At the r2SCAN+rVV10 level, a C atom (in C12H31MoN4; bonded to 3 H and N; C-N 1.47 Å; one of 2 alike) of reacted Mo(NtBu)2(NMe2)2 (turned into C12H31MoN4 (with H from the slab, on O)) on (OH + H)/Si(100)-(2×1) (one pair per dimer, all OH on one side of the row) (at a coverage of 0.42/nm²) (remark: the surface is metastable, as it has a lower form; other products may be lower) shows a C–H bond length of 1.09 Å and a height above the topmost non-hydrogen atom of the adsorbate-free surface of 0.4 Å.
At the r2SCAN+rVV10 level, a C atom (in C5HF6O2; bonded to H and 2 C) of reacted hexafluoroacetylacetone (enol) (split into C5HF6O2 (on Y) and H (on O)) on OH-terminated bixbyite Y2O3(111) with a bridging OH density of 3.1 nm⁻² (at a coverage of 0.52/nm²) (remark: other products may be lower) shows a C–H bond length of 1.08 Å, a d_C-C of 1.40 Å and a height above the topmost non-hydrogen atom of the adsorbate-free surface of 2.6 Å.
At the r2SCAN+rVV10 level, a C atom (bonded to H, 2 C and Hf, and to 3 Ta of the surface) of intact adsorbed HfCp(NMe2)3 on bare Ta(110) (coverage 0.81 per nm²) (remark: partly dissociated, with a bond stretched by over 18%) shows a C–H bond length of 1.13 Å, a smallest bonded C–C distance of 1.54 Å, a maximum bond distance r_max(C–C) of 1.55 Å, a C–Hf bond length of 2.50 Å, a shortest adsorbate–surface C–Ta distance of 2.43 Å and a distance from C to the farthest surface Ta atom bonded to it of 2.72 Å.
At the r2SCAN+rVV10 level, a C atom (bonded to H and C, and to 2 Ir of the surface) of intact adsorbed C2H2 on (2×2) phase of fcc-site O on Ir(111) at 1/4 ML coverage (at a coverage of 0.98/nm²) (remark: a bond of the surface opens) shows a C–H bond length of 1.09 Å, a d_C-C of 1.42 Å, a shortest adsorbate–surface C–Ir distance of 2.11 Å, a distance from C to the farthest surface Ir atom bonded to it of 2.13 Å and a height above the topmost non-hydrogen atom of the adsorbate-free surface of 0.5 Å.
According to r2SCAN+rVV10, a C atom (in C2H5Zn; bonded to 3 H and C) of the adsorbed product of the step C-H* + ZnEt2 → C-ZnEt* + C2H6 on diamond(111), with one H on each top C atom (coverage 1.14 per nm²) (remark: the product may have lower forms) has a C–H bond length of 1.09 Å, a d_C-C of 1.53 Å and a height above the topmost non-hydrogen atom of the adsorbate-free surface of 4.3 Å.
According to r2SCAN+rVV10, a C atom (bonded to 3 H and C; 4.4 Å above the adsorbate-free surface's top heavy atom) of intact adsorbed acetylacetone (enol) on hydroxylated monoclinic HfO2 (001) facet with 7.6 μ-OH groups per nm² (at a coverage of 0.95/nm²) (remark: at best metastable, as a reacted form is lower) has a C–H bond length of 1.09 Å and a d_C-C of 1.50 Å.
According to r2SCAN+rVV10, a C atom (in CH3In; bonded to 3 H and In) of reacted InMe3 (split into CH3In (on Pd) and 2 × CH3 (on Pd)) on bare Pd(111) (coverage 0.95 per nm²) (remark: other products may be lower) has a C–H bond length of 1.09 Å, a C–In bond length of 2.15 Å and a height above the topmost non-hydrogen atom of the adsorbate-free surface of 4.2 Å.
According to r2SCAN+rVV10, a C atom (bonded to H and 2 C, and to Ge of the surface) of intact adsorbed RuCp2 on buckled-dimer Si0.5Ge0.5(100)p(2×2) surface without adsorbates (at a coverage of 0.82/nm²) (remark: one random arrangement of the alloy; partly dissociated, with a bond stretched by over 18%) has a C–H bond length of 1.10 Å, a smallest bonded C–C distance of 1.51 Å, a maximum bond distance r_max(C–C) of 1.58 Å, a C(adsorbate)-Ge(surface) bond distance of 2.02 Å and a height above the topmost non-hydrogen atom of the adsorbate-free surface of 1.3 Å.